With optB88-vdW on rev-vdW-DF2 geometries, we obtain for an ordered monolayer of the carboxylic acid C7H6O2 (R-COOH → RCOO* + H*, R = phenyl, H* on a surface anion) on clean (001) surface of monoclinic ZrO2 (areal density 2.48 nm⁻², 2-molecule supercell) (remark: this kind of calculation missed its lab check; such changes were mostly too negative; the surface may rebuild to a lower form; includes a rearrangement of the surface) a change in work function on coating (the step in the vacuum level, with no band bending) of -1.82 eV. With HSE06 on r²SCAN geometries, we obtain for an O atom (bonded to 3 In; 3.82 Å from the defect) at interstitial H (charge -1; as H on metal; nearest metals In at 1.8 Å, In at 1.9 Å, In at 3.0 Å, In at 3.1 Å and In at 3.1 Å) in amorphous indium-gallium oxide (3:1 In:Ga) (remark: such values missed their lab check; a learned potential made the glass; usually not the lowest form at this charge) a quadrupole coupling C_Q of ¹⁷O of 4.57 MHz. With optB88-vdW//rev-vdW-DF2, we obtain for the reaction Ni(dmap)2(g) + 9/2 AlH3(N(CH3)3)(g) → NiAl3(s) + 3/2 AlH2(dmap)(g) + 1/2 Hdmap(g) + 9/2 N(CH3)3(g) + 5 H2(g) (Hdmap: 1-dimethylamino-2-propanol, dmap: 1-dimethylamino-2-propoxide) (remark: this method missed its lab check, putting depositions too far uphill) an electronic reaction energy of -2.84 eV, a reaction free energy with each gas at 1 bar (200 °C) of -6.78 eV, a reaction free energy with each gas at 1 bar (300 °C) of -7.54 eV and a reaction free energy with each gas at 1 bar (400 °C) of -8.31 eV. With r²SCAN+rVV10, we obtain for the reaction C=C + HCl → C(Cl)-CH of one molecule with one C=C bond in hydrogenated amorphous carbon (a-C:H) with 36% H (modelled as C96H54) (at one 1.37 Å bond picked for a low product, with the attacked C bonded to 1 H and 2 C, and the double bond's other C to 3 C at angles of 108° and 127° to the bond, with the molecule beside it, before it reacts) (remark: the glass is a bond-switching model; other bonds change too; the molecule is no longer intact at the start) a Bader charge of the attacked C of -0.08 e, a Bader charge of the double bond's other C of 0.03 e, a Bader charge of the molecule's Cl of -0.78 e and a Bader charge of the transferred H of 0.15 e.